GGA-PBE predicts that the (10-10) surface of Hf2ZrCN2 in P-3m1 (5.6 Å film) has a density of states within about 0.2 eV of the Fermi level of 0.500 states/eV per atom.
GGA-PBE gives neutral V_S in WSTe in P-6m2 (24 atoms per supercell, pure elements as reference) (remark: doubtful: it includes the strain energy of another functional's geometry) a formation energy of 3.58 eV.